According to G0W0@ωB97X-D3(BJ)//ωB97X-D3(BJ), gaseous Sb(NH2) (name: amidoantimony) (remark: not checked against measurements; a ground state's spin is unsure) has a binding energy of the occupied level numbered 7 from the HOMO, degenerate sets counted once of 16.3 eV, a binding energy of the occupied level numbered 8 from the HOMO, degenerate sets counted once of 16.5 eV, a binding energy of the occupied level numbered 9 from the HOMO, degenerate sets counted once of 17.4 eV and a binding energy of the occupied level numbered 10 from the HOMO, degenerate sets counted once of 26.4 eV.

According to G0W0@ωB97X-D3(BJ)//ωB97X-D3(BJ), gaseous Nb(SH)4 (name: tetrakis(sulfanyl)niobium) (remark: not checked against measurements) has a binding energy of the occupied level numbered 7 from the HOMO, degenerate sets counted once of 11.3 eV, a binding energy of the occupied level numbered 8 from the HOMO, degenerate sets counted once of 11.5 eV, a binding energy of the occupied level numbered 9 from the HOMO, degenerate sets counted once of 14.0 eV, a binding energy of the occupied level numbered 10 from the HOMO, degenerate sets counted once of 14.3 eV, a binding energy of the occupied level numbered 11 from the HOMO, degenerate sets counted once of 14.6 eV and a binding energy of the occupied level numbered 12 from the HOMO, degenerate sets counted once of 22.1 eV.

According to G0W0@ωB97X-D3(BJ)//ωB97X-D3(BJ), gaseous RhCl2(OH) (name: dichloro(hydroxo)rhodium) (remark: not checked against measurements; a ground state's spin is unsure) has a binding energy of the occupied level numbered 7 from the HOMO, degenerate sets counted once of 13.5 eV, a binding energy of the occupied level numbered 8 from the HOMO, degenerate sets counted once of 13.7 eV, a binding energy of the occupied level numbered 9 from the HOMO, degenerate sets counted once of 14.4 eV, a binding energy of the occupied level numbered 10 from the HOMO, degenerate sets counted once of 14.6 eV, a binding energy of the occupied level numbered 11 from the HOMO, degenerate sets counted once of 18.1 eV and a binding energy of the occupied level numbered 12 from the HOMO, degenerate sets counted once of 24.9 eV.

At the G0W0@ωB97X-D3(BJ)//ωB97X-D3(BJ) level, gaseous HfCl4(NHMe2) (name: tetrachloro(dimethylamine)hafnium) (remark: not checked against measurements) shows a binding energy of the occupied level numbered 7 from the HOMO, degenerate sets counted once of 12.9 eV, a binding energy of the occupied level numbered 8 from the HOMO, degenerate sets counted once of 13.8 eV, a binding energy of the occupied level numbered 9 from the HOMO, degenerate sets counted once of 14.3 eV, a binding energy of the occupied level numbered 10 from the HOMO, degenerate sets counted once of 14.6 eV, a binding energy of the occupied level numbered 11 from the HOMO, degenerate sets counted once of 15.1 eV and a binding energy of the occupied level numbered 12 from the HOMO, degenerate sets counted once of 16.4 eV.